DFT results

| crystal | symmetry | functional | remark | magnetization M [μ_B/atom] |
|---|---|---|---|---|
| TiW2O8 | P-3m1, #164 | optB86b-vdW | - | 0.00 |
| Ag7Sn3 | C2/m, #12 | r²SCAN+rVV10 | - | 0.00 |
| SmAg2Si2 | I4/mmm, #139 | r2SCAN | 4f moments left out | 0.00 |
| Cu2Ga2SeS3 | C2, #5 | HSE06+D3 | - | 0.00 |
| YPtGa3 | I4mm, #107 | r2SCAN | - | 0.00 |
| MgFeGaO4 | P4_122, #91 | r2SCAN | - | 0.00 |
| HgCdTe2 | R3m, #160 | r²SCAN+rVV10 | - | 0.00 |
| Ag2Zn(CO3)2 | R-3, #148 | r²SCAN+rVV10 | - | 0.00 |
| TaPd12Sn3 | Im-3m | r2SCAN | - | 0.00 |
| YAuTe2 | P-421m | r2SCAN | - | 0.00 |
| SrBi3 | Pm-3m | PBEsol | - | 0.00 |
| CaHfIr2 | Fm-3m, #225 | r2SCAN | - | 0.00 |
| cubic cesium silver bismuth chloride | - | optB86b-vdW | - | 0.00 |
| Bi16Sn15MoO56 | P-1 | r2SCAN | the magnetic order is undecided | 0.02 |
| InMo4O6 | P4/mbm, #127 | HSE06 | - | 0.09 |
| Sc4C3 | Pm-3m, #221 | r²SCAN+rVV10 | the magnetic order is undecided | 0.09 |